Calculated properties

We ran r²SCAN on Ti substituting for Mo at the coincidence interface of tetragonal MoSi2(110) with N-terminated TiN(111) (most stable site, one solute atom per 0.71 nm², matched at 4:9 surface cells, rotated by 0.1°, TiN strained by 0.9% and 0.6%) (remark: an idealized interface, with no sites tried inside the TiN) and found that its shortest Ti-N distance from the solute is 2.08 Å, its shortest Ti-Si distance from the solute is 2.49 Å, its shortest Ti-Ti distance from the solute is 2.72 Å, its Bader charge of the Ti solute is 1.59 e, its Hirshfeld magnetic moment of the Ti solute is 0.00 μB and its Voronoi volume of the Ti solute is 13.3 Å³.
We ran r²SCAN on Ti on an interfacial Si site (coincidence interface, Si-terminated CoSi2(111) / N-terminated WC-type TaN(0001)) (site of lowest segregation energy, one solute atom per 0.86 nm², near-coincidence match of 7:12 surface cells, in-plane rotation 10.9°, misfit accommodated by straining TaN -2.2% and -2.2%) (remark: an idealized interface, with no sites tried inside the TaN; a lower structure may exist; the clean interface may be only metastable) and found that its shortest Ti-N distance from the solute is 1.87 Å, its shortest Ti-Co distance from the solute is 2.37 Å, its Bader charge of the Ti solute is 1.72 e and its Voronoi volume of the Ti solute is 10.6 Å³.